DFT results

## bulk crystalline ZrF4 (space group C2/c), etch reaction ZrF4(s) + 2 HCOOH(g) → ZrF2(HCOO)2(g) + 2 HF(g)
r²SCAN+rVV10 results
overall reaction energy per atom removed: 2.97 eV

## α-AlF3(01-12) with a single AlF3 ad-unit, reaction Al* + 3 F* + 2 H2(g) → AlH2F(g) + 2 HF(g) at the added Al atom (originally bonded to 5 F), cell area 1.92 nm²
ωB97M-V//r²SCAN+rVV10 results
remark: r2SCAN+rVV10 missed its lab check on which materials etch
overall reaction energy per atom removed: 6.58 eV